DFT results

## Ga3Al2N4As [Cm]
r2SCAN results
electronic DOS in a window of about ±0.2 eV centered on the Fermi energy: 0.026 states/eV per atom

## Ga5N4As [R3m]
HSE06 results
electronic DOS in a window of about ±0.2 eV centered on the Fermi energy: 0.042 states/eV per atom

## TiV5W2 [I4/mmm]
r2SCAN+SOC results
electronic DOS in a window of about ±0.2 eV centered on the Fermi energy: 1.429 states/eV per atom

## InSTl [Cmcm, orthorhombic], (001) biaxial strain, ε = -1.6%
r2SCAN results
electronic DOS in a window of about ±0.2 eV centered on the Fermi energy: 0.177 states/eV per atom
strain-induced change in total energy: 3.592 meV per atom
average in-plane stress (σ_xx + σ_yy)/2 (tensile > 0): -1.295 GPa